DFT results

Task: estimate the r²SCAN+rVV10 result for Co3TiS5 (P-3m1).
Answer: magnetic moment per atom 0.0 μ_B/atom

Q: What does DFT-r2SCAN give for α-silver orthovanadate?
A: The magnetic moment per atom is 0.0 μ_B/atom.

Task: estimate the DFT-r2SCAN result for rock-salt indium(III) nitride.
Answer: magnetic moment per atom 0.0 μ_B/atom

Task: estimate the DFT-r2SCAN result for Cs₅KAsI₃ (P3m1).
Answer: magnetic moment per atom 0.0 μ_B/atom